transition-state theory on r2SCAN+rVV10 gives the reaction HfI4 → HfI3* + I* at a full inhibitor layer of butanethiol (bound by BuSH → C4H9S* + ½ H2; 6.1 per nm²), less one molecule per cell, on W (110), bare (surface cell area 1.48 nm², p = 10 Pa) (remark: not checked against measurements; from a constrained structure, not a true saddle; the inhibitors move aside, over an unknown barrier; the product can fall back, so it assumes a further step that takes 1 s; the reference layer relaxed to a lower form; the top may be a constrained point on the way into the layer; with estimated vibrations) a common logarithm of the net per-site reaction rate in s⁻¹ at 150 °C, competition from other reactions ignored of -19.8, a common logarithm of the net per-site reaction rate in s⁻¹ at 250 °C, competition from other reactions ignored of -16.3 and a common logarithm of the net per-site reaction rate in s⁻¹ at 350 °C, competition from other reactions ignored of -14.8.

transition-state theory on r2SCAN+rVV10 gives the reaction HfCl4 → HfCl3* + Cl* at a full inhibitor layer of 1,2-ethanedithiol (bound by ethanedithiol + OH* → C2H5S2* + H2O; 3.3 per nm²), less one molecule per cell, on amorphous HfO2 with 6.7 OH per nm² (1.19 nm² cell, gas at 10 Pa) (remark: not checked against measurements; from a constrained structure, not a true saddle; one patch of a glass that a learned potential made; the inhibitors move aside, over an unknown barrier; the product can fall back, so it assumes a further step that takes 1 s; the top may be a constrained point on the way into the layer; with estimated vibrations) a common logarithm of the net per-site reaction rate in s⁻¹ at 150 °C, competition from other reactions ignored of -0.3, a common logarithm of the net per-site reaction rate in s⁻¹ at 250 °C, competition from other reactions ignored of -1.2 and a common logarithm of the net per-site reaction rate in s⁻¹ at 350 °C, competition from other reactions ignored of -3.1.